According to DD-r2SCAN, the Al_Si-C_Si associate in β-Si₃N₄ (space group P6₃/m) (net spin moment: 0 μB for charge -1, 1 μB for charge -2) (remark: the pair isn't bound at some charges; from an extrapolated curve; such values missed their lab check) has a Franck–Condon relaxation energy in charge state -2 after a vertical transition from charge state -1 of 2.54 eV and an electron–phonon coupling strength (Huang–Rhys factor) in charge state -2, from the geometry of charge state -1 of 58.
At the HISS level, the N_O-V_O associate in m-HfO₂ (O sites with 3 Hf ligands, mean bond length 2.08 Å, and 3 Hf ligands, mean bond length 2.08 Å, net spin moment 0 μB when the charge is +3 and 1 μB when it is +2, metastable geometry at charge +2) (remark: one charge is never the lowest (negative U); such values missed their lab check) shows a Franck–Condon relaxation energy in charge state +3 after a vertical transition from charge state +2 of 1.33 eV, an electron–phonon coupling strength (Huang–Rhys factor) in charge state +3, from the geometry of charge state +2 of 44, an effective mode energy in charge state +3, one-dimensional +3/+2 configuration coordinate of 26 meV, a Franck–Condon relaxation energy in charge state +2 after a vertical transition from charge state +3 of 1.29 eV, an electron–phonon coupling strength (Huang–Rhys factor) in charge state +2, from the geometry of charge state +3 of 42 and an effective mode energy in charge state +2, one-dimensional +3/+2 configuration coordinate of 26 meV.